Computed values

InGaZnO4 (space group P2/m), interstitial H, Ga and Zn ordered in rows, charge +1, atom: O with 1 H at 0.97 Å, 1 Ga at 1.94 Å and 2 Zn at 2.08 to 2.09 Å, 1.0 Å from the defect / r2SCAN ΔSCF (remark: such values missed their lab check) / O 1s core-level shift relative to the same site in the perfect crystal 2.32 eV / O 1s XPS chemical shift vs. the mean of all oxygen sites in the defect-free crystal 2.39 eV / initial-state O 1s binding-energy shift with respect to the corresponding site in the pristine crystal 1.72 eV / screening contribution to the O 1s binding-energy shift with respect to the corresponding site in the pristine crystal 0.60 eV